Calculations on tetragonal FeCoO2 (space group P4/mmm) (+1.5% biaxial strain in the (001) plane, other dimensions held) with PBEsol (remark: not the ground state) yield a calculated band gap of 0.0 eV.
Calculations on monoclinic InGa3N4 (space group Pm) (+1% uniaxial strain along [010]) with PBE yield a volume of 13 Å³/atom.
With SevenNet-l3i5 (machine-learned potential), we obtain for Ba2TiTaO6 (space group P4/mmm) a volume of 14 Å³/atom.
With PBE, we obtain for monoclinic WMo7N8 (space group Cm) (at 3 GPa) a longest distance from W to its first shell of neighbours of 2.175 Å and a change in volume of -0.889 %.
Calculations on orthorhombic WMo (space group Cmme) (at 6 GPa) with vdW-DF-cx yield a calculated band gap of 0.0 eV.
Calculations on monoclinic Ge3Si3N8 (space group Pm) (-1.5% biaxial strain in the (001) plane) with SCAN (remark: doubtful) yield a hole mass (harmonic mean over directions) of 8.525 m_e.
Calculations on anatase TiO2 (space group I41/amd) (-0.5% uniaxial strain along [110]) with PBE yield an energy relative to the unstrained cell of 0.157 meV/atom and a uniaxial stress, positive in tension of -0.807 GPa.
Calculations on trigonal InGa4AlP6 (space group P3m1) with PET-MAD-S 1.6 (machine-learned potential) (remark: without LO-TO splitting) yield a highest zone-center phonon frequency of 455 cm-1.
With HSE06@PBE, we obtain for monoclinic CsLuC2O6 (space group C2/c) (+2% uniaxial strain along [100], other dimensions held) a calculated smallest direct gap of 6.726 eV.
Calculations on Na2Ti3VO9 (space group C2/m) with PBE+U yield a formation energy of -3.0 eV/atom.
With rSCAN, we obtain for rhombohedral PbLa2ZrO6 (space group R32) (remark: doubtful: it includes the strain energy of another functional's geometry) a formation energy of -2.9 eV/atom.
With PBEsol, we obtain for K2TaNbO6 (space group P4/mmm) a lattice constant a of 3.988 Å, a lattice constant c of 7.976 Å, a density of 5.864 g/cm³, a mean distance to the nearest neighbour of 2.157 Å, a shortest distance from K to its first shell of neighbours of 2.813 Å and a longest distance from K to its first shell of neighbours of 2.827 Å.